H-passivated Si(001)-2×1, band of the Si-H stretch of SiH bonded to three Si (one mode per cell) at the reacting site before the step BH3(g) + H* → BH2* + H2(g) (at a surface Ge atom next to Si), cell covering 2.4 square nanometres; DFT-PBEsol (remark: not checked against measurements); infrared intensity (per cell, field normal to the surface) 14 km/mol